Calculations on Ag8In3Sn (R3m) (+3% uniaxial strain along [0001]) with r²SCAN yield a mean lateral strain ε$_{lat}$ of -0.847 %.

With r²SCAN+rVV10, we obtain for Ag$_2$MoBr$_6$ (R-3, no. 148) (+0.5% uniaxial strain along [11-20]) a mean lateral strain ε$_{lat}$ of -0.189 %.

With HSE06+D3, we obtain for In6TeSe2S3 (P3m1) (-1% uniaxial strain along [11-20]) a mean lateral strain ε$_{lat}$ of 0.209 %.

With PBEsol, we obtain for manganese diboride (MnB$_2$) (P6/mmm, no. 191) (+2.4% uniaxial strain along [0001]) a mean lateral strain ε$_{lat}$ of -0.454 %.

Calculations on CsIrF$_6$ (R-3m, no. 166) (-0.75% uniaxial strain along [0001]) with r²SCAN yield a mean lateral strain ε$_{lat}$ of 0.095 %.

With HSE06, we obtain for ilmenite-type MgGeO3 (R-3) (-0.5% uniaxial strain along [0001]) a mean lateral strain ε$_{lat}$ of 0.082 %.

Calculations on Ag$_3$Au$_3$O$_4$ (R-3m, no. 166) (+1.2% uniaxial strain along [0001]) with r²SCAN yield a mean lateral strain ε$_{lat}$ of -0.312 %.

Calculations on Cu$_3$AuSn$_6$ (R-3m, no. 166) (-3% uniaxial strain along [0001]) with r²SCAN yield a mean lateral strain ε$_{lat}$ of 1.140 %.

Calculations on YSc2In2N5 (R3m) (+1% uniaxial strain along [0001]) with r²SCAN yield a mean lateral strain ε$_{lat}$ of -0.190 %.

Calculations on cadmium silicon phosphide chalcopyrite (-0.8% uniaxial strain along [110]) with HSE06 yield a mean lateral strain ε$_{lat}$ of 0.236 %.

With PBEsol, we obtain for CsEuTe$_2$ (P6$_3$/mmc, no. 194) (-2.4% uniaxial strain along [0001]) a mean lateral strain ε$_{lat}$ of 1.050 %.

With r²SCAN, we obtain for Cu$_3$AuS$_2$ (R32, no. 155) (+4.5% uniaxial strain along [0001]) a mean lateral strain ε$_{lat}$ of -0.930 %.

With r²SCAN, we obtain for Hf2CoCu3Al2 (P3m1) (+0.8% uniaxial strain along [11-20]) a mean lateral strain ε$_{lat}$ of -0.215 %.

Calculations on Pb$_3$Sn$_3$S$_4$Se$_2$ (P3m1, no. 156) (-3% uniaxial strain along [11-20]) with r²SCAN (remark: doubtful: the cells may differ in a second way, such as a distortion that only some of them made, so their differences needn't come from the stated change) yield a mean lateral strain ε$_{lat}$ of 1.608 %.

Calculations on Zr$_2$Ni$_4$GaSb (P-3m1, no. 164) (-2% uniaxial strain along [1-100]) with r²SCAN yield a mean lateral strain ε$_{lat}$ of 0.679 %.

With r²SCAN, we obtain for Ti$_8$Ge (I4/mmm, no. 139) (+1% uniaxial strain along [110]) a mean lateral strain ε$_{lat}$ of -0.387 %.